| compound | space group | case | observed | functional | remark | result |
|---|---|---|---|---|---|---|
| rhombohedral InAl₄N₂P₃ | #160 | substitutional arsenic impurity at the phosphorus site (AsP) (site 2 of 3), dopant: As, 16.7% | - | HSE06 hybrid DFT | - | calculated gap between the highest occupied and lowest unoccupied levels 0.000 eV |
| trigonal ordered Ga₀.₅Al₀.₅As | #156 | - | - | HSE06 hybrid DFT | - | calculated largest eigenvalue gap in the neighborhood of the Fermi level 1.706 eV; calculated gap between the highest occupied and lowest unoccupied levels 1.706 eV |
| hexagonal Pt₂AuCu(112̄0) surface | #194 | 5.5 Å thick layer | - | HSE06 hybrid DFT | - | calculated energy gap 0.00 eV |
| marcasite-type NiSe₂(100) surface | - | 12.1 Å thick layer | - | MACE-MPA-0 (machine-learned potential) | - | specific surface energy 0.64 J m-2 |
| tetragonal ordered MgSe₀.₅S₀.₅ | #115 | - | - | GGA-PBEsol | - | bulk modulus B 53 GPa |
| Ba3SrSe3Te | Pmmm | - | - | AM05 | doubtful: it includes the strain energy of another functional's geometry | energy relative to the composition-weighted average of Ba₄Se₃Te and Sr₄Se₃Te in their Pmmm forms 14.15 meV/atom |
| Ge3Si2 | I41/amd | - | Si0.4Ge0.6 (alloy, amorphous): optical gap 1.41 eV (film, hydrogenated alloy) | DFT-LDA | - | calculated energy gap 0.40 eV |
| orthorhombic BiSbTe₃ | #31 | - | BiSbTe3 (R-3m): hole mass 0.14 m_e (single crystal, cyclotron mass, p-type metallic sample, Shubnikov-de Haas oscillations) | r²SCAN+D3(BJ) | - | hole eff. mass (directional harmonic avg.) 0.475 m0 |
| Y2Mo2O7 | Fd-3m | Bi substituting for Mo, 1 in 8 | - | GGA-PBEsol | - | N(E) within ~0.4 eV of EF 0.290 states/eV per atom; spin polarization P close to the Fermi level 59.73 %; total spin magnetic moment of the cell 13 μ_B; maximum spin magnetic moment on a single atom 1.399 μ_B |
| orthorhombic ScAsSe | #62 | - | - | GGA-PBEsol | - | bulk modulus B 90 GPa |
| monoclinic MgGaSnN₃ | #9 | neutral gallium vacancy defect (VGa), supercell size: 36 atoms | - | HSE06 hybrid DFT | - | calculated largest eigenvalue gap in the neighborhood of the Fermi level 1.421 eV; calculated gap between the highest occupied and lowest unoccupied levels 1.421 eV; total spin magnetic moment of the cell 3 μ_B; maximum spin magnetic moment on a single atom 0.718 μ_B |
| CsYMnBr6 | P312 | (11-20) surface, 14.0 Å film | - | r²SCAN+rVV10 | - | maximum spin magnetic moment on a single atom 4.604 μ_B |
| monoclinic TaNiAl₆ | #5 | - | - | HSE06 hybrid DFT | - | calculated energy gap 0.00 eV |
| monoclinic TaIrO₄ | #12 | neutral antisite iridium on the tantalum sublattice (IrTa), supercell size: 48 atoms | - | GGA-PBEsol | doubtful: the moment doesn't fit the electron count, so bands are partly filled on this k-mesh | calculated largest eigenvalue gap in the neighborhood of the Fermi level 0.211 eV; calculated gap between the highest occupied and lowest unoccupied levels 0.000 eV |
| BaMg5Pt2 | Immm | - | - | GGA-PBEsol | - | atomic volume 23.0 Å³ per atom |
| triclinic ordered Mg₀.₂₅Zn₀.₅Cd₀.₂₅S₀.₂₅Se₀.₂₅Te₀.₅ | #1 | - | - | DFT-LDA | doubtful: it includes the strain energy of another functional's geometry | E_form -0.64 eV/atom |
| ScOF | Fddd | Mg substituting for Sc, 1 in 8 | - | r2SCAN meta-GGA | - | calculated largest eigenvalue gap in the neighborhood of the Fermi level 4.901 eV; calculated gap between the highest occupied and lowest unoccupied levels 0.000 eV |
| ScAlTiO5 | Cmc21 | S substituting for O (site 4 of 5), 1 in 30 | - | HSE06 hybrid DFT | - | calculated largest eigenvalue gap in the neighborhood of the Fermi level 3.913 eV; calculated gap between the highest occupied and lowest unoccupied levels 3.913 eV |
| triclinic Ti₂Mo₂C₃ | #2 | - | - | r2SCAN meta-GGA | - | N(E) within ~0.4 eV of EF 0.439 states/eV per atom |
| AlSi2O6 | C222 | neutral H interstitial, 36-atom cell, from the pure elements | - | PET-OMat-S (machine-learned potential) | - | formation enthalpy -1.43 eV |
| tetragonal RuCo₂Ni₃Al₆ | #107 | neutral aluminum vacancy defect (VAl) (site 2 of 3), 24-atom simulation cell, with respect to the elemental phases | - | GGA-PBEsol | - | formation enthalpy 2.90 eV |
| cubic RhCo₂ | #227 | - | - | DFT-LDA | - | N(E) within ~0.4 eV of EF 1.389 states/eV per atom; maximum spin magnetic moment on a single atom 1.781 μ_B |
| SrRh2 | P63/mmc | (10-10) surface, 9.3 Å film | - | r²SCAN+SOC | - | work function 2.52 eV |
| trigonal Pd₄Cu₃Ga₂(101̄0) surface | #164 | 14.5 Å thick layer | - | DFT-LDA | - | calculated energy gap 0.00 eV |
| cubic LaAgZn₂(110) surface | #225 | 4.8 Å thick layer | - | r²SCAN+SOC | - | work function 3.21 eV |
| Sc3HfC2Sb2 | P3m1 | Zr substituting for Sc (site 2 of 3), 1 in 12 | - | GGA-PBEsol | - | energy of substitution -0.18 eV |
| rhombohedral MnZnTi₂O₆ | #146 | substitutional indium impurity at the zinc site (InZn), sublattice concentration 1/4 | - | r2SCAN meta-GGA | - | energy of substitution 1.24 eV |
| trigonal Mg₃HfCo₈ | #156 | neutral antisite magnesium on the cobalt sublattice (MgCo) (site 4 of 4), 36-atom simulation cell, with respect to the elemental phases | - | r2SCAN meta-GGA | doubtful: it includes the strain energy of another functional's geometry | formation enthalpy 1.52 eV |
| tetragonal LaPtAuAl₂(100) surface | #129 | 8.7 Å thick layer | - | GGA-PBEsol | - | work function 3.96 eV |
| cubic BaAuGe | #198 | substitutional platinum impurity at the gold site (PtAu), dopant: Pt, 25% | - | r2SCAN meta-GGA | - | lattice constant a 6.902 Å; average bond length at the dopant site (3 nearest neighbors) 2.415 Å; relative change in volume per atom -1.606 % |
| V4Pt5Au | P4/mmm | (110) surface, 3.8 Å film | - | r2SCAN meta-GGA | - | specific surface energy 2.38 J m-2 |
| cubic NaMoTl₂F₆ | #225 | substitutional lead impurity at the thallium site (PbTl), sublattice concentration 1/6 | - | r2SCAN meta-GGA | - | lattice constant a 8.617 Å; average bond length at the dopant site (12 nearest neighbors) 3.034 Å; relative change in volume per atom 0.546 % |